Computed values

CdNi(SO4)2 (P-3m1) by r²SCAN+U => d_NN(S–O) 1.45 Å, d_NN(Ni–O) 2.05 Å, d_NN(Cd–O) 2.40 Å
RbPuGeS3 (P2_1/m) by r²SCAN+rVV10 => d_NN(Ge–S) 2.30 Å, d_NN(Pu–S) 2.76 Å, d_NN(Rb–S) 3.34 Å